Simulation summary

| Compound | Symmetry | Case | Theory | Remark | Result |
|---|---|---|---|---|---|
| C₃Ge₃Si₄ | R3m | - | GFN1-xTB (tight binding) | - | density of states N(E) averaged over approximately E_F ± 0.2 eV 0.110 states/eV per atom |
| AlCoInSe₄ | I4̄ | - | DFT-HSE06 | - | calculated density 4.689 g/cm^3; nearest-neighbor distance averaged over all atoms 2.435 Å; a-axis lattice constant 5.769 Å; length of lattice vector c 10.99 Å; ⟨d⟩ from the Co site to its 4 NNs 2.459 Å |
| Pt₃Sb₄Sr₂Zr | P4̄m2 | biaxially strained by +2.4% in the (001) plane | TM | - | atomic volume 24.2 Å³ per atom |
| LiLuNiPb | F4̄3m | biaxially strained by +0.5% in the (001) plane | PBE0-1/3 | doubtful: the k-points may have missed a band edge, or a crossing of bands | theoretical E_g (direct) 1.498 eV |